crystal; space group; case; method; mean atomic volume [Å³ per atom]
ordered Cd₀.₇₅Zn₀.₂₅S; I-42m; -; HSE06; 24.0
Ag₂GeHgSe₃Te; Cm; -; PBEsol; 27.0
As₂BiCa₃H₃Zn₃; R3; -; PET-OMat-S (machine-learned potential); 18.7
AlBN₂; P-4m2; +1.5% isotropic strain within the (110) plane; LDA; 8.0